| Formula | Case | Theory | TS bond length of the Pt–C bond that is cleaved [Å] | Lower bound on ν$_{imag}$ at the transition state [cm⁻¹] |
|---|---|---|---|---|
| clean Co(0001) | reaction Pt(MeCp)Me3 → Pt(MeCp)Me2* + Me* (dissociative adsorption), slab model with a 0.84 nm² lateral cell | r2SCAN+rVV10 | 2.65 | 21 |